aluminium nitride (AlN), nearest-neighbor C(N)–Ge(Al) pair, charge +1, spin 1/2, about Cs symmetry, nucleus: N with 4 Al at 1.88 to 1.93 Å, 3.09 Å from the atom with the most spin by HSE -> l = 1 component of the spin population in the atom's PAW sphere 0.044 electrons
gaseous Pt(PF3), name: (trifluorophosphine)platinum by G0W0@ωB97X-D3(BJ)//ωB97X-D3(BJ) (remark: not checked against measurements) -> binding energy of occupied level 1, counted from the highest, with levels of like energy grouped 8.9 eV, binding energy of occupied level 2, counted from the highest, with levels of like energy grouped 9.0 eV, binding energy of occupied level 3, counted from the highest, with levels of like energy grouped 10.4 eV, binding energy of occupied level 4, counted from the highest, with levels of like energy grouped 14.5 eV, binding energy of occupied level 5, counted from the highest, with levels of like energy grouped 15.7 eV, binding energy of occupied level 6, counted from the highest, with levels of like energy grouped 16.2 eV
amorphous In-Ga-Zn-O (In:Ga:Zn = 1:3:6), Zn atom (bonded to 4 O; 2.98 Å from the defect) (the lower in coupling of 2 such) at interstitial H (charge -1; as H on metal; nearest metals In at 1.8 Å, Zn at 1.9 Å, Zn at 2.5 Å, Zn at 3.0 Å and Zn at 3.0 Å) by r²SCAN (remark: such values missed their lab check; a learned potential made the glass; usually not the lowest form at this charge) -> ⁶⁷Zn C_Q -18.4 MHz, EFG asymmetry parameter η 0.68
α-cristobalite SiO2(101) with 4.9 single silanols per nm², surface O atom (bonded to Si, and to Sb of the adsorbate; 0.3 Å below the adsorbate-free surface's top heavy atom) beside the adsorbed product of the step O-Sb(OEt)2* + H → O-Sb(OEt)* + EtOH (earlier: Sb(OEt)3 binds at O-H and loses OEt as EtOH), coverage 0.61 per nm² by HSE06 ΔSCF on r2SCAN+rVV10 geometries (remark: its lab check passed, but had no case like this; the product may have lower forms; less sure, as electrons probably drifted into a level that the hole pulls down) -> O 1s BE (vs. E_vac of the adsorbate-free surface, one-point calibration to experiment) 536.86 eV, O 1s BE shift from the substrate signal -1.09 eV
Si(CH₃)₃(N(CH₃)₂)(g) + PH₃(g) → CH₃Si(CH₃)₂PH₂(g) + HN(CH₃)₂(g) by r2SCAN-D4//ωB97X-D3(BJ) -> ΔrH(298 K) 32.6 kJ/mol
reaction Al(CH3CH(CH2)CH3)3* → Al(CH3CH(CH2)CH3)2* + CH3CH(CH2)CH3* on Al-terminated θ-CuAl2(001) precovered with 1.6 dmap per nm², 1.83 nm² cell, dmap: 1-dimethylamino-2-propoxide by harmonic transition-state theory on r2SCAN+rVV10//rev-vdW-DF2 (remark: the same calculation in rev-vdW-DF2 missed its lab check on clean surfaces' barriers; the surface itself rearranges; the layer rearranges into a higher form than its reference, and a lower one may exist; may be too fast, as any rise to the separated fragments isn't counted) -> log10 of the reactive sticking coefficient at 300 °C, neglecting site blocking by the layer -3.1
pristine (101̄0) surface of wurtzite ZnO, ordered monolayer of the thiol C12H10S (R-SH → RS* + H*, R = biphenyl-4-yl, H* on a surface anion), 2.39 molecules per square nanometre, with 2 in the computational cell by BEEF-vdW on rev-vdW-DF2 geometries (remark: this kind of calculation missed its lab check; such changes were mostly too negative) -> work function change upon coating (vacuum level shift, no band bending) -0.59 eV
orthorhombic dinickel silicide (Ni₂Si) (#62), Li diffusing by the vacancy mechanism, Ni-site species + V_Ni pair, cell setting with b < a < c by RPBE on r2SCAN geometries (remark: not checked against measurements) -> solute–vacancy binding enthalpy at 0 K (positive when the pair is bound) 0.12 eV
[Ba(H₂O)₉]²⁺ + H₃SiO₄⁻ = [Ba(H₃SiO₄)(H₂O)₈]⁺ + H₂O (aqueous), ligand, in any protonation state: silicate by PBE0-D3(BJ)/SMD//B3LYP-D4 with 12 explicit outer waters (remark: the same calculation in ωB97M-V/SMD missed its lab check; the method's mean absolute error on like measurements is 3.3 log units) -> decadic logarithm of the complexation constant at 25 °C -5.2
monoclinic indium gallium zinc oxide (InGaZnO₄) (#10), nearest-neighbor W(In)–Zn(Ga) pair, Ga and Zn ordered in rows, charge +1, spin 1/2, on the In site with 6 O at a mean 2.19 Å, about C1 symmetry, nucleus: Zn with 4 O at 1.96 to 2.04 Å, 3.61 Å from the atom with the most spin by PBEsol on HSE06 geometries (remark: the isotropic part lacks core polarization) -> ⁶⁷Zn isotropic hyperfine interaction A_iso 3.72 MHz, Zn-67 anisotropic HFCC A_dip (A∥ = A_iso + 2A_dip) 0.29 MHz
initially bare tetragonal SrTiO3(001), TiO2-ended, after replacing 5.0 O per nm² by S, in-plane supercell area: 1.21 nm2 by RPBE//r2SCAN+rVV10 (remark: a rebuilt layer, which a real surface needn't reach) -> surface-modification-induced change in vacuum level relative to the electrostatic potential at the slab center 0.88 eV
bond cleavage in H₂O* to yield OH* and H* on Mo(110) with an acetylacetonate adlayer of 2.3 ligands nm⁻², 1.75 nm² cell, acac: acetylacetonate by rev-vdW-DF2 (remark: this method missed its lab check on clean surfaces' barriers; the layer has a lower arrangement that the search missed; the barrier may be too high, as the path starts above the reactants' lowest state; any barrier to entering the layer is left out) -> ETS − E(gas-phase reactant) -0.13 eV
SiHF₃(a) → SiF₃(a) + H(a) on the Rh(100) facet by r2SCAN+rVV10//rev-vdW-DF2 (remark: the same calculation in rev-vdW-DF2 missed its lab check; it probably has a faster way to split; no saddle was found on the path) -> energy barrier of the proposed pathway from the adsorbed reactant 0.09 eV, E_max of the proposed path vs. gas-phase reactant -0.24 eV
gaseous TaCl4(NEtMe), name: tetrachloro(ethylmethylamido)tantalum by binary-encounter-Bethe (BEB) theory on G0W0 levels//ωB97X-D3(BJ) (remark: not checked against measurements) -> electron-impact total ionization cross section (TICS) at 12 eV 0.692 Å², electron-impact total ionization cross section (TICS) at 15 eV 4.16 Å², electron-impact total ionization cross section (TICS) at 20 eV 11.2 Å², electron-impact total ionization cross section (TICS) at 30 eV 20.6 Å², electron-impact total ionization cross section (TICS) at 50 eV 28.0 Å², electron-impact total ionization cross section (TICS) at 70 eV 29.3 Å²
amorphous In2O3, In atom (bonded to 6 O; 3.60 Å from the defect) at interstitial H (charge +1; as a hydroxyl; nearest metals In at 2.4 Å, In at 2.4 Å, In at 2.5 Å, In at 2.7 Å and In at 3.5 Å) by r²SCAN (remark: not checked against measurements; a learned potential made the glass; the structure isn't a minimum in HSE06; without the cell's charged background, about 0.2 eV higher per unit of positive charge; with the core hole its sign may differ) -> initial-state In 1s core-level binding energy shift relative to the In average in the defect-free film 0.12 eV, In 1s BE shift (initial state only, same atom, defective minus pristine) 0.07 eV
cubic intermetallic IrAl (#221), Rh diffusing by the vacancy mechanism, substituting for Al, as a complex with a vacant Al site by RPBE on r2SCAN geometries (remark: not checked against measurements; may not be converged with the cell's size) -> solute–vacancy binding enthalpy at 0 K (positive when the pair is bound) -0.19 eV
amorphous In-Zn oxide (In:Zn = 1:5), In atom (bonded to 5 O; 3.45 Å from the defect) at an O vacancy (charge +2; the missing O was bonded to 1 In and 3 Zn; nearest metals Zn at 2.2 Å, In at 2.3 Å, Zn at 2.3 Å, Zn at 2.5 Å and Zn at 3.3 Å) by LAK on r2SCAN geometries (remark: such values missed their lab check, which had only other elements; a learned potential made the glass) -> C_Q (e²qQ/h) of ¹¹⁵In 181 MHz
the reaction HCOOH* → CHOH* + O* on Ru(0001) precovered with 2.9 tmm per nm², 1.02 nm² cell, tmm: trimethylenemethane by RPBE//rev-vdW-DF2 (remark: the barrier may be too high, as the path starts above the reactants' lowest state) -> ETS − E(gas-phase reactant) 2.10 eV, TS energy shift, covered minus clean surface, gas-referenced 1.38 eV
initially bare GaN(10-10), after replacing 2.0 N per nm² by 3 F each, reaction N(surface) + 3 HF(g) → 3 F(surface) + NH3(g), 0.99 nm² cell by HSE06//r2SCAN+rVV10 (remark: not checked against measurements) -> coverage-averaged reaction energy, 0 → this coverage -3.60 eV, mean ΔE_rxn from 1.0 nm⁻² up to this coverage -3.22 eV
adsorbate-free β-Ga₂O₃(010), surface Ga atom (bonded to 3 O, and to Cl of the adsorbate; 0.1 Å below the adsorbate-free surface's top heavy atom; one of 2 alike) beside reacted MoO2Cl2 (split into ClMoO2 (on Ga and O) and Cl (on Ga)), surface coverage 0.73 nm⁻² by r2SCAN on r2SCAN+rVV10 geometries (remark: the surface is metastable, as it has a lower form; other products may be lower) -> Bader effective charge of gallium in the ground state 1.83 e, final-state partial charge on Ga from Bader analysis, including the charge of the core hole 2.16 e, initial-state Ga 2p3/2 CLS range over like atoms (max − min) 0.37 eV
(001)-oriented monoclinic HfO₂ after surface hydroxylation (7.6 × 10¹⁴ OH/cm² in bridging sites), C atom (in C2H5Zn; bonded to 2 H, C and Zn) of the adsorbed product of the step O-H* + ZnEt2 → O-ZnEt* + C2H6, surface coverage 0.95 nm⁻² by r2SCAN ΔSCF on r2SCAN+rVV10 geometries (remark: its lab check passed, but had no case like this; the product may have lower forms) -> C 1s BE (vs. E_vac of the adsorbate-free surface, one-point calibration to experiment) 288.43 eV
cubic ordered Mg₀.₁₂₅Zn₀.₈₇₅Se (#216), point defect Na(Mg), alloy with an ordered atomic arrangement by r²SCAN -> unpaired electron count at charge 0 1, unpaired electron count at charge -1 0.0
diffusion of S within the plane of the Σ3 (112)/[11̄0] symmetric tilt GB of FCC Ir by GGA-PBEsol (remark: the same calculation in r2SCAN missed its lab check) -> S_Ir–V_Ir pair migration barrier along [11̄0] 1.65 eV, S_Ir–V_Ir pair migration barrier along [111̄] 1.74 eV, Em(S_i) along [11̄0], interstitial or interstitialcy 0.63 eV, Em(S_i) along [111̄], interstitial or interstitialcy 3.53 eV
the reaction Hf(cyclo[C(CH2)CHCHCHCH])(CH3O)(MeCp)(CH3)* → Hf(CH3O)(MeCp)(CH3)* + cyclo[C(CH2)CHCHCHCH]* on Si-terminated HfSi(210) (axes b < c < a) by harmonic transition-state theory on RPBE//rev-vdW-DF2 -> 300 °C reverse rate constant per site at unit coverages, log10(k/s⁻¹) -2.2